r²SCAN+SOC run on tetragonal lanthanum manganese carbide LaMnC in P4/nmm finished: m_orb(Mn) for M ∥ c = 0.017 μ_B, Mn orbital moment for magnetization along the a axis = 0.015 μ_B
r²SCAN+SOC run on monoclinic C4H10CaN2O10 in C2/c, negative charge carriers (e⁻) (remark: The electrons are so heavy that they may hop rather than move in bands, which the calculation assumes) finished: peak τ-scaled power factor σS²/τ at 600 K = 5.8 ×10¹⁰ W/(m K² s), peak τ-scaled power factor σS²/τ at 900 K = 5.2 ×10¹⁰ W/(m K² s)
r²SCAN with HSE06 band edges run on ZnSb2O4 in P42/mbc, Te on Sb's site (remark: further charges may be stable) finished: zero-phonon line for hole capture in charge state -1 = 2.72 eV, Franck-Condon shift d_FC for capture of a hole by a center of charge -1 = 0.99 eV, average phonon energy ⟨ħω⟩ for hole trapping at a defect of charge -1 = 35 meV, Huang–Rhys factor (lower bound) for hole capture in the -1 charge state = 28.3, ΔE_b (classical, nonradiative hole capture, q = -1) = 0.76 eV, peak emission energy E_em for hole capture at charge -1 (if radiative) = 1.73 eV
r2SCAN meta-GGA run on hexagonal intermetallic Sc3Ir2Zn3 in P-62m finished: iridium electric field gradient (V_zz) = 21.8 ×10²¹ V/m², Ir quadrupolar asymmetry parameter η_Q = 0.00
HSE06+SOC run on AlP1−xSbx (x = 0.5625)/InxAl1−xAs (x = 0.375) heterostructure, strained to InP (001) (remark: the electron barrier from the first layer into the second and hole barrier from the first layer into the second missed their lab checks) finished: conduction band step from AlP0.4375Sb0.5625 to In0.375Al0.625As = -0.086 eV
r2SCAN meta-GGA run on triclinic GdWO4Br in P-1, at 300 kelvin finished: grain-interior phonon thermal conductivity parallel to a at 100 nm grain size = 0.92 W/(m·K), single-grain lattice thermal conductivity κ_l (b axis, 100 nm grain) = 0.89 W/(m·K), c-axis lattice thermal conductivity of a single 100 nm grain = 0.84 W/(m·K)
r²SCAN+rVV10 run on antiperovskite Sr3BiN (110) on an orthorhombic Sb2S3 (101) substrate finished: interface dipole = -2.39 eV
r²SCAN+SOC run on tetragonal lanthanum yttrium manganese germanide LaYMn4Ge4 in P4/mmm finished: magnetocrystalline anisotropy energy per unit volume = 0.54 MJ/m³, magnetic anisotropy energy (MAE) = 0.16 meV per magnetic atom
r2SCAN meta-GGA run on Mg8CuAu2 in Immm finished: Au NQCC (absolute value) = 37.3 MHz, position of the highest-frequency peak in the gold NQR spectrum = 18.7 MHz
r²SCAN+SOC run on tetragonal intermetallic CoCuGa2 in P4/mmm finished: magnetocrystalline anisotropy energy per unit volume = 0.022 MJ/m³, magnetic anisotropy energy (MAE) = 0.0067 meV per magnetic atom
r²SCAN+rVV10 run on Ag2MnGeTe4 in I-42m finished: √⟨u²⟩ per Cartesian component for Ag at 298 K = 0.192 angstrom, √⟨u²⟩ per Cartesian component for Mn at 298 K = 0.150 angstrom, √⟨u²⟩ per Cartesian component for Ge at 298 K = 0.122 angstrom, √⟨u²⟩ per Cartesian component for Te at 298 K = 0.143 angstrom
r²SCAN+SOC run on tetragonal intermetallic Ni2PdGa in P4/mmm finished: magnetocrystalline anisotropy energy per unit volume = -0.20 MJ/m³, magnetic anisotropy energy (MAE) = -0.031 meV per magnetic atom
r2SCAN meta-GGA run on β-SrCN2 in R-3m, at 300 K finished: median free path ℓ of the phonons that carry heat = 37 nm, median heat-carrier lifetime = 12 ps
r2SCAN meta-GGA run on rhombohedral intermetallic Y4Ir2Ag in R-3m, recoil-free γ-ray resonance absorption by iridium-193 finished: Ir quadrupole splitting = 0.35 mm/s, iridium electric field gradient (V_zz) = 2.24 ×10²¹ V/m², Ir quadrupolar asymmetry parameter η_Q = 0.00
r2SCAN meta-GGA run on Ca2Au2Sn3 in C2/m finished: gold electric field gradient (V_zz) = 2.02 ×10²¹ V/m², Au quadrupolar asymmetry parameter η_Q = 0.95
r²SCAN+SOC run on tetragonal barium zirconium nitride BaZrN2 in P4/nmm finished: a-axis Seebeck coefficient α_a (undoped, T = 600 K) = -506 μV/K, c-axis Seebeck coefficient α_c (undoped, T = 600 K) = 1418 μV/K
r2SCAN meta-GGA run on monoclinic intermetallic Fe2Co3Pt2 in C2/m finished: platinum electric field gradient (V_zz) = -3.39 ×10²¹ V/m², Pt quadrupolar asymmetry parameter η_Q = 0.74
r²SCAN+SOC run on rhombohedral gold chromium selenide AuCrSe2 in R-3m finished: magnetocrystalline anisotropy energy per unit volume = -0.36 MJ/m³, magnetic anisotropy energy (MAE) = -0.20 meV per magnetic atom
r²SCAN+rVV10 run on CuHgInTe3 in Cm finished: Hg NQCC (absolute value) = 76.8 MHz, position of the highest-frequency peak in the mercury NQR spectrum = 40.9 MHz
r²SCAN+SOC run on orthorhombic magnesium manganese selenide MgMn2Se3 in Immm finished: Mn orbital moment for magnetization along the a axis = 0.013 μ_B, orbital moment μ_L of Mn for spins parallel to [0 1 −0.41] = 0.013 μ_B
r²SCAN+rVV10 run on monoclinic Rb6AuI3Cl2 in C2/m, recoil-free γ-ray resonance absorption by gold-197 finished: Au quadrupole splitting = -0.32 mm/s, gold electric field gradient (V_zz) = -2.90 ×10²¹ V/m², Au quadrupolar asymmetry parameter η_Q = 0.55
r2SCAN meta-GGA run on tetragonal strontium nickel iridium germanide SrNiIrGe2 in I-4m2, recoil-free γ-ray resonance absorption by iridium-193 finished: Ir quadrupole splitting = -1.12 mm/s, iridium electric field gradient (V_zz) = -7.23 ×10²¹ V/m², Ir quadrupolar asymmetry parameter η_Q = 0.00
r2SCAN meta-GGA run on Pd2Cu2Ag2Au in C2/m finished: gold electric field gradient (V_zz) = -8.75 ×10²¹ V/m², Au quadrupolar asymmetry parameter η_Q = 0.13
r²SCAN+SOC run on tetragonal Sr3Fe2O5Cl2 in I4/mmm finished: m_orb(Fe) for M ∥ c = 0.018 μ_B, orbital moment μ_L of Fe with magnetisation parallel to [1 −1 0] = 0.018 μ_B